DFT results

With PET-OMat-S (machine-learned potential), we obtain for Ca2SeTe (P4/mmm) a Tr(κL)/3 at 300 K of 5.079 W/m·K, a κL (⊥ c, 300 K) of 5.381 W/m·K, a phonon thermal conductivity along the c-axis at 300 K of 4.475 W/m·K and a lattice thermal conductivity (κxx + κyy + κzz)/3 at 300 K with one isotope per element of 5.221 W/m·K.
Calculations on Mg4Zn3O7 (I4/mmm) (under biaxial strain of -3% in the (001) plane) with r²SCAN yield a Tr(κL)/3 at 300 K of 14.88 W/m·K, a κL (⊥ c, 300 K) of 18.75 W/m·K and a lattice thermal conductivity (κxx + κyy + κzz)/3 at 300 K with one isotope per element of 15.60 W/m·K.